DFT results

PBEsol+DMFT at 600 K with a fixed double counting, paramagnetic gives Zn3Fe (space group Pm-3m) (double counting: fixed, kelvin: 600) a gap in the paramagnetic DMFT spectral function of 0.0 eV, a DMFT quasiparticle mass enhancement m*/mb of 4.6, a coefficient of the T-linear electronic heat capacity per formula unit in DMFT of 72.1 mJ/(mol K²), a largest long-lived local moment along one axis in paramagnetic DMFT of 1.5 μB and a largest DMFT instantaneous local moment m_inst along the spin quantisation axis of 2.02 μB.

PBEsol+DMFT at 600 K with a fixed double counting, paramagnetic gives Ni23Ca6 (space group Fm-3m) (double counting: fixed, kelvin: 600) a gap in the paramagnetic DMFT spectral function of 0.0 eV, a DMFT quasiparticle mass enhancement m*/mb of 1.9, a coefficient of the T-linear electronic heat capacity per formula unit in DMFT of 172.6 mJ/(mol K²), a largest long-lived local moment along one axis in paramagnetic DMFT of 0.3 μB and a largest DMFT instantaneous local moment m_inst along the spin quantisation axis of 1.03 μB.

PBEsol+DMFT at 600 K, paramagnetic predicts that BeFeF5 (space group Cmc21) (double counting: following, kelvin: 600) has a gap in the paramagnetic DMFT spectral function of 5.5 eV, a largest long-lived local moment along one axis in paramagnetic DMFT of 4.8 μB and a largest DMFT instantaneous local moment m_inst along the spin quantisation axis of 4.83 μB.

PBEsol+DMFT at 600 K with a fixed double counting, paramagnetic predicts that full-Heusler Co2ZrGa (space group Fm-3m) (double counting: fixed, kelvin: 600) has a gap in the paramagnetic DMFT spectral function of 0.0 eV, a DMFT quasiparticle mass enhancement m*/mb of 1.9, a coefficient of the T-linear electronic heat capacity per formula unit in DMFT of 27.8 mJ/(mol K²), a largest long-lived local moment along one axis in paramagnetic DMFT of 0.4 μB and a largest DMFT instantaneous local moment m_inst along the spin quantisation axis of 1.46 μB.

PBEsol+DMFT at 600 K with a fixed double counting, paramagnetic predicts that MnLaGe3 (space group P63/mmc) (double counting: fixed, kelvin: 600) has a gap in the paramagnetic DMFT spectral function of 0.0 eV, a long-lived local magnetic moment (DMFT) of 2.7 μB and a DMFT instantaneous local magnetic moment of 3.08 μB.

PBEsol+DMFT at 600 K, paramagnetic predicts that manganic hydroxide (space group Cc) (double counting: following, kelvin: 600) has a gap in the paramagnetic DMFT spectral function of 1.6 eV, a largest long-lived local moment along one axis in paramagnetic DMFT of 3.9 μB and a largest DMFT instantaneous local moment m_inst along the spin quantisation axis of 4.00 μB.

PBEsol+DMFT at 600 K with a fixed double counting, paramagnetic predicts that AlIrCoFe (space group F-43m) (double counting: fixed, kelvin: 600) has a gap in the paramagnetic DMFT spectral function of 0.0 eV, a largest long-lived local moment along one axis in paramagnetic DMFT of 2.7 μB and a largest DMFT instantaneous local moment m_inst along the spin quantisation axis of 2.92 μB.

PBEsol+DMFT at 600 K, paramagnetic predicts that Ruddlesden-Popper CoSr2O4 (double counting: following, kelvin: 600) has a gap in the paramagnetic DMFT spectral function of 0.0 eV, a largest long-lived local moment along one axis in paramagnetic DMFT of 1.5 μB and a largest DMFT instantaneous local moment m_inst along the spin quantisation axis of 1.90 μB.

PBEsol+DMFT at 600 K, paramagnetic predicts that MoFeI5 (space group Cmme) (double counting: following, kelvin: 600) has a gap in the paramagnetic DMFT spectral function of 0.0 eV, a largest long-lived local moment along one axis in paramagnetic DMFT of 3.9 μB and a largest DMFT instantaneous local moment m_inst along the spin quantisation axis of 3.90 μB.

PBEsol+DMFT at 600 K with a fixed double counting, paramagnetic predicts that Ni3Te2 (space group P21/m) has a gap in the paramagnetic DMFT spectral function of 0.0 eV, a DMFT quasiparticle mass enhancement m*/mb of 1.5, a coefficient of the T-linear electronic heat capacity per formula unit in DMFT of 12.1 mJ/(mol K²), a largest DMFT instantaneous local moment m_inst along the spin quantisation axis of 0.99 μB and a largest long-lived local moment along one axis in paramagnetic DMFT of 0.1 μB.

PBEsol+DMFT at 600 K, paramagnetic predicts that MnNiF4 (space group I41md) (double counting: following, kelvin: 600) has a gap in the paramagnetic DMFT spectral function of 6.5 eV, a largest long-lived local moment along one axis in paramagnetic DMFT of 4.9 μB and a largest DMFT instantaneous local moment m_inst along the spin quantisation axis of 4.92 μB.

PBEsol+DMFT at 600 K with a fixed double counting, paramagnetic gives AuAgMn (space group Pnma) (double counting: fixed, kelvin: 600) a gap in the paramagnetic DMFT spectral function of 0.0 eV, a largest long-lived local moment along one axis in paramagnetic DMFT of 3.9 μB and a largest DMFT instantaneous local moment m_inst along the spin quantisation axis of 3.99 μB.